DFT results

Compound  Symmetry  System  Functional  Polycrystalline P-wave velocity [km s⁻¹]  Aggregate shear-wave velocity V_S [km s⁻¹]  θ_D from the mean sound velocity [K]  experiment
ScN  F4̄3m  on the lattice of InN  PET-MAD-S 1.6 (machine-learned potential)  7.242  3.909  520.0  unstrained ScN (Fm-3m): Debye temperature 721 K
cubic perovskite CsCdBr3  Pm-3m  -  MACE-MPA-0 (machine-learned potential)  2.966  1.634  164.3  -